Computed values

crystal; case; method; remark; thermodynamic charge-state transition energy (+2/0) from the top of the silicon valence band [eV]
regular Si-Si bond with added H and OH near the interface of SiO2 on Si(001) (model 3); 1.6 Å on the silicon side of interface no. 1; HISS; "one site in one model; a lower structure may be missing; its depth differs with its charge; the same calculation in HSE06 missed its lab check"; 0.19